First-principles data

When orthorhombic Pb2HfTiO6 (space group Pmm2) is calculated with MACE-MPA-0+D3(BJ) (machine-learned potential) (remark: without LO-TO splitting), the highest Γ-point phonon frequency is 703 cm^-1.

When orthorhombic CrGe2S3 (space group Immm) (-1.2% uniaxial strain along [001]) is calculated with DFT (LDA), the magnetization M is 0.67 μB/atom.

We ran DFT (PBEsol) on tetragonal Ba2ZrTiO6 (space group P4/mmm) (+2.4% biaxial strain in the (001) plane, other dimensions held) and found that its electron effective mass m* is 0.60 m_e.

We ran GFN1-xTB (tight binding) on trigonal Al3P2As (space group P3m1) (+0.75% biaxial strain in the (10-10) plane) (remark: without LO-TO splitting) and found that its highest Γ-point phonon frequency is 405 cm^-1.

We ran DFT (PBE) on CSiO4 (space group I-4) and found that its volume per atom is 10.8 Å³ per atom.

When orthorhombic BaSrTi2O6 (space group Amm2) is calculated with DFT (PBEsol), the electron effective mass m* is 0.57 m_e.

We ran rev-vdW-DF2 on GeSnCl4 (space group C2/m) and found that its electron effective mass m* is 0.56 m_e.

Experimentally, AgInSe2 (I-42d) has a density of 5.81 g/cm³ (chalcopyrite, X-ray) and a = 6.102, c = 11.69 Å (chalcopyrite, 298 K). When tetragonal AgInSe2 is calculated with DFT (PBE), the crystal density is 5.455 g/cm^3, the average nearest-neighbor distance is 2.654 angstrom, the unit-cell parameter a is 6.195 angstrom, the unit cell dimension c is 12.08 angstrom and the mean In-site bond distance (CN = 4) is 2.647 angstrom.